DFT results

Crystal & Space group & Method & Remark & Energy of mixing ΔE$_{mix}$ (reference states: AuMgPt$_4$ and AuZnPt$_4$, both in space group P$\bar{6}$) [meV atom⁻¹] \\
\hline
ordered AuMg$_{0.5}$Zn$_{0.5}$Pt$_4$ & Cm, No. 8 & DFT-PBE & doubtful: it includes the strain energy of another functional's geometry & -0.053 \\